DFT results

La₄RhIn₁₂ [No. 229] was studied in DFT (r2SCAN), where its average QTAIM charge of La equals 1.28 e, its average QTAIM charge of Rh equals -0.91 e and its average QTAIM charge of In equals -0.35 e.